First-principles data

DFT (r2SCAN) predicts that WC-type zirconium monotelluride (remark: only rough, in a semimetal) has an ωp,mid/ωp,max (principal values) of 0.79. DFT (r2SCAN) gives Y₂Mo₃Si₄ (P2₁/c, monoclinic) an ωp,mid/ωp,max (principal values) of 0.97, a solar absorptivity of a planar surface of 48 %, a light transmittance τv of a layer of thickness 200 nm under daylight illumination of 0.00 %, a −ε1/ε2 at 555 nm of 0.00, a reflectivity at 555 nm of 48 % and a reflectance difference between polarizations at 555 nm of 6 points. r2SCAN+rVV10 gives InTi₃Se₆ (Cm, monoclinic) an ωp,mid/ωp,max (principal values) of 0.99, a solar absorptivity of a planar surface of 62 %, a light transmittance τv of a layer of thickness 10 nm under daylight illumination of 54 %, a −ε1/ε2 at 1550 nm of 0.00, a reflectivity at 1550 nm of 43 % and a reflectance difference between polarizations at 1550 nm of 6 points. DFT (r2SCAN) predicts that α-tungsten monoboride (I4₁/amd, tetragonal) has an ωp,mid/ωp,max (principal values) of 1, a solar absorptivity of a planar surface of 34 %, a light transmittance τv of a layer of thickness 200 nm under daylight illumination of 0.00 %, a −ε1/ε2 at 555 nm of 0.14, a reflectivity at 555 nm of 62 % and a reflectance difference between polarizations at 555 nm of 4 points. DFT (r2SCAN) predicts that C11b HfPd₂ has an ωp,mid/ωp,max (principal values) of 1, a solar absorptivity of a planar surface of 51 %, a light transmittance τv of a layer of thickness 10 nm under daylight illumination of 41 %, a −ε1/ε2 at 532 nm of 0.00, a reflectivity at 532 nm of 37 % and a reflectance difference between polarizations at 532 nm of 4 points. DFT (r2SCAN) gives palladium(II) selenide (P4₂/m, tetragonal) (remark: only rough, in a semimetal) an ωp,mid/ωp,max (principal values) of 0.96. r2SCAN+rVV10 gives Zr₅Sn₃ (P6₃/mcm, hexagonal) an ωp,mid/ωp,max (principal values) of 0.68, a solar absorptivity of a planar surface of 48 %, a light transmittance τv of a layer of thickness 10 nm under daylight illumination of 23 %, a −ε1/ε2 at 633 nm of 0.00, a reflectivity at 633 nm of 53 % and a reflectance difference between polarizations at 633 nm of 11 points. DFT (r2SCAN) predicts that AcHg₂ (P6/mmm, hexagonal) has an ωp,mid/ωp,max (principal values) of 0.79, a solar absorptivity of a planar surface of 39 %, a light transmittance τv of a layer of thickness 10 nm under daylight illumination of 33 %, a −ε1/ε2 at 633 nm of 0.45, a reflectivity at 633 nm of 58 % and a reflectance difference between polarizations at 633 nm of 3 points.